Simulation summary

With DFT-PBEsol, we obtain for Mo1 Rh4 in I4/m, #87 an enthalpy of formation of -0.15 eV per atom.
Calculations on Ge3 Si1 Sn4 in I-42m, #121 with SevenNet-l3i5 (machine-learned potential) yield an enthalpy of formation of 0.04 eV per atom.